First-principles data

Task: estimate the r2SCAN+rVV10 result for C<sub>5</sub>H<sub>7</sub>CdCl<sub>2</sub>N<sub>3</sub>O<sub>3</sub> (P-1).
Answer: constant-volume specific heat capacity at 298 K 0.738 J/(g K)

Q: What does r2SCAN meta-GGA give for Pb<sub>2</sub>UTeO<sub>8</sub> (P2<sub>1</sub>/c)?
A: The constant-volume specific heat capacity at 298 K is 0.264 J/(g K).

Q: What does r2SCAN meta-GGA give for CaFeOSe (Pnma)?
A: The constant-volume specific heat capacity at 298 K is 0.461 J/(g K).

Task: estimate the r2SCAN meta-GGA result for orthorhombic perovskite KCaF<sub>3</sub>.
Answer: constant-volume specific heat capacity at 298 K 0.826 J/(g K)